ordered Sn₀.₂₅Ge₀.₁₂₅Si₀.₆₂₅ (P3m1), Ga_{Ge} center (site 2 of 2), 1 in every 6 substituted
functional: LDA
calculated electronic gap between occupied and empty levels: 0.000 eV

LaPd₃S₄ (Pm-3n)
functional: HSE
calculated electronic gap between occupied and empty levels: 0.000 eV